Simulation summary

Crystal, Symmetry, Case, Functional, Result, experiment
FeNi3, "I4/mmm, tetragonal", +1.5% [110] uniaxial strain, DFT-PBE, lattice parameter along the a axis 3.569 Å; unit-cell parameter c 7.015 Å; mass per unit volume 8.622 g/cm³; mean nearest-neighbour (NN) spacing 2.502 Å; minimum first-shell distance around Fe 2.502 Å; longest Fe–X distance (X = first-shell neighbor) 2.541 Å, -
WReS4, P-6m2, -, rev-vdW-DF2, lattice parameter along the a axis 3.176 Å; unit-cell parameter c 12.22 Å; mass per unit volume 7.748 g/cm³; mean nearest-neighbour (NN) spacing 2.411 Å, -
Hg2SSe, P63mc, -, DFT-PBE, lattice parameter along the a axis 4.337 Å; unit-cell parameter c 14.20 Å; mass per unit volume 7.355 g/cm³; mean nearest-neighbour (NN) spacing 2.630 Å, -
rutile-type CaBr2, -, -1% [110] uniaxial strain, DFT-PBEsol, lattice parameter along the a axis 6.701 Å; unit-cell parameter c 4.355 Å; mass per unit volume 3.395 g/cm³; mean nearest-neighbour (NN) spacing 2.865 Å; minimum first-shell distance around Ca 2.859 Å; longest Ca–X distance (X = first-shell neighbor) 2.880 Å, "unstrained CaBr2 (orthorhombic, Pnnm): density 3.353 g/cm³ (298 K)"
BiSc3O6, "R3, rhombohedral", -, DFT-PBEsol, lattice parameter along the a axis 5.499 Å; unit-cell parameter c 14.35 Å; mass per unit volume 5.830 g/cm³; mean nearest-neighbour (NN) spacing 2.092 Å; minimum first-shell distance around Sc 2.037 Å; longest Sc–X distance (X = first-shell neighbor) 2.198 Å, -
Cu4Ni, "C2/m, monoclinic", -, DFT-PBE, lattice parameter along the a axis 8.449 Å; b lattice parameter 2.551 Å; unit-cell parameter c 6.246 Å; mass per unit volume 8.874 g/cm³; mean nearest-neighbour (NN) spacing 2.529 Å; angle between the a and c axes of the conventional cell 119.5 °, -
Rb5PF2, "P4/mmm, tetragonal", -, DFT-PBEsol, lattice parameter along the a axis 5.446 Å; unit-cell parameter c 10.14 Å; mass per unit volume 2.740 g/cm³; mean nearest-neighbour (NN) spacing 2.827 Å, -
Si3CGe2, Imm2, -1% uniaxial strain along [010], DFT-PBE, lattice parameter along the a axis 3.640 Å; b lattice parameter 10.92 Å; unit-cell parameter c 5.230 Å; mass per unit volume 3.860 g/cm³; mean nearest-neighbour (NN) spacing 2.091 Å; minimum first-shell distance around Ge 2.372 Å, -
V5B4C2, Cmmm, -, DFT-PBE, lattice parameter along the a axis 2.884 Å; b lattice parameter 21.01 Å; unit-cell parameter c 3.078 Å, -
ZrSiO4, R-3m, -, DFT-PBE, lattice parameter along the a axis 5.547 Å; unit-cell parameter c 30.93 Å; mass per unit volume 2.216 g/cm³; mean nearest-neighbour (NN) spacing 1.756 Å, "ZrSiO4 (zircon, I41/amd): density 4.7 g/cm³ (mineral)"
Hf2Al3C4, P63/mmc, -, DFT-r2SCAN, lattice parameter along the a axis 3.324 Å; unit-cell parameter c 22.05 Å; mass per unit volume 7.647 g/cm³; mean nearest-neighbour (NN) spacing 2.095 Å; minimum first-shell distance around Al 1.919 Å; longest Al–X distance (X = first-shell neighbor) 2.041 Å, -
MgZnO2, P3m1, -1% uniaxial strain along [1-100], DFT-PBE, lattice parameter along the a axis 3.278 Å; unit-cell parameter c 5.224 Å; mass per unit volume 4.127 g/cm³; mean nearest-neighbour (NN) spacing 1.992 Å; minimum first-shell distance around Zn 2.006 Å; longest Zn–X distance (X = first-shell neighbor) 2.008 Å, -